Calculated properties

[DFT-r2SCAN] tetragonal HgMgSe2 (space group No. 122), under uniaxial strain of +2% in the [001] direction (remark: without LO-TO splitting): top optical phonon = 290 cm⁻¹
[r2SCAN+D3(BJ)] tetragonal tantalum tetrafluoride (space group No. 139): density of states within about 0.2 eV of the Fermi level = 0.387 states/eV per atom
[DFT-r2SCAN] rhombohedral As2Ga4NP (space group No. 160) (remark: without LO-TO splitting): top optical phonon = 584 cm⁻¹
[DFT-PBEsol] trigonal CsNa2P2Rb3 (space group No. 156): volume = 34.0 Å³ per atom
[PBEsol+SOC] Zr2TiAl (space group Fm-3m): net moment = 0.35 μB per atom
[DFT (LDA)] orthorhombic CrGe2VZr2 (space group No. 71): net moment = 0.00 μB per atom
[PET-MAD-S 1.6 (machine-learned potential)] monoclinic Br4ClIn3Na2 (space group No. 12): volume = 31.3 Å³ per atom
[DFT-HSE06] monoclinic Au2NiPt (space group No. 10): computed band gap = 0.00 eV
[SevenNet-l3i5 (machine-learned potential)] rhombohedral AlBaCu2 (space group No. 160): bulk modulus = 45 GPa
[DFT-r2SCAN] tetragonal Ba2FHI2 (space group No. 115), under uniaxial strain of +1.6% in the [110] direction: computed band gap = 4.12 eV
[DFT-PBEsol] monoclinic Ga3SbSe4Te2 (space group No. 8): computed band gap = 0.55 eV
[HISS] trigonal Au3Ca2 (space group No. 164): volume = 25.8 Å³ per atom
[DFT-r2SCAN] L12 Pt3Ti, ε = +2% along [111], all other strain components zero: mean distance to the nearest neighbour = 2.772 Å, shortest distance from Ti to its first shell of neighbours = 2.772 Å, longest distance from Ti to its first shell of neighbours = 2.810 Å
[DFT-r2SCAN] tetragonal Ag2AlInPt2Ti2 (space group No. 115) (remark: without LO-TO splitting): top optical phonon = 285 cm⁻¹
[rev-vdW-DF2] Ag2SOH2 (space group Pmn21): hole mass (harmonic mean over directions) = 0.742 m_e
[optB88-vdW] orthorhombic AgAlGa2La (space group No. 44): density of states within about 0.2 eV of the Fermi level = 0.255 states/eV per atom